Calculated properties

At the OFR2 level, Mo5Co in Cmmm shows a density of electronic states g(E) within roughly 0.2 eV on either side of the Fermi level of 0.856 states/eV per atom, a spin polarisation in the vicinity of the Fermi level of 0.89 % and a highest spin magnetic moment among all atomic sites of 1.576 Bohr magnetons.

According to GAM, Ag2CuSnSe4 in I-4 has a density of electronic states g(E) within roughly 0.2 eV on either side of the Fermi level of 0.672 states/eV per atom.